First-principles data

Task: estimate the DFT-r2SCAN result for Ti2AlO [P6_3/mmc].
Answer: 3d-projected electron count per Ti site in the occupied bands 2.8, mean energy of the filled titanium 3d states measured from the Fermi level -1.83 eV, 3p-projected electron count per Al site in the occupied bands 2.3, mean energy of the filled aluminum 3p states measured from the Fermi level -3.05 eV, 2p-projected electron count per O site in the occupied bands 4.9 and mean energy of the filled oxygen 2p states measured from the Fermi level -7.23 eV